Calculated properties

HSE06-D3(BJ)//r2SCAN+rVV10 gives the etch step *InCl + Cl2(g) → *InCl-Cl + Cl (on 1 As), where Cl is shared with In (Cl2 splitting its Cl-Cl bond; once the site has reacted with 1 Cl2) on unpassivated InAs(110) surface (surface unit cell of 1.57 nm²) (remark: not checked against measurements; other bonds change too) an E_product − E_reactants for the same dissociation (reactants separated, product the lowest in energy found and possibly bonded otherwise than written) of -2.62 eV.